Formula  Symmetry  System  Method  Remark  Result
SrNdGaO4 (strontium neodymium gallium oxide)  I4mm  (001) surface plane  r²SCAN+rVV10  may be polar  surface energy 1.39 J/m²
Mn3OF5  C2/m  -  Boltzmann equation in r²SCAN+U  -  share of the lattice thermal conductivity that is tunnelling between modes at 300 K by the Boltzmann equation in r2SCAN+U 13.61 %; mean width of the phonons, as a share of their frequency, in r2SCAN+U at 300 K 2.9 %
Mn7F16 (manganese fluoride)  C2/m  -  r²SCAN+U  the magnetic order is undecided  net moment 0.22 μB per atom
WMoO4 (tungsten molybdenum oxide)  Cmmm  -  derived from Berry phases for the Born charges (r²SCAN+U)  -  largest principal Born charge of W 8.95 e